Calculated properties

Within ωB97M-V//PBE0-D3(BJ), the gas-phase reaction CoCp(chd) + H2 → CoH(chd) + CpH (chd: 1,3-cyclohexadiene) (remark: not checked against measurements; unsure, as CCSD(T) disagrees) is found to have an enthalpy change of the reaction at 298 K of 183.2 kJ mol⁻¹, a reaction Gibbs free energy at 298 K and 1 bar of 158 kJ mol⁻¹, a reaction Gibbs free energy at 500 K and 1 bar of 141 kJ mol⁻¹ and a reaction Gibbs free energy at 700 K and 1 bar of 125 kJ mol⁻¹.